Within r2SCAN, KMgZnBO3Cl2 in R3 is found to have a volume of 21.0 Å³/atom.

Within LDA, HgGa2Se2 (mercury gallium selenide) in R-3m is found to have a formation energy of -0.38 eV/atom.

Within rev-vdW-DF2, AgCuIn2Se3S in P1 (remark: doubtful: it includes the strain energy of another functional's geometry) is found to have a formation energy of -0.41 eV/atom.

Within PBEsol, K5AgO2S in P4/mmm is found to have a volume of 27.1 Å³/atom.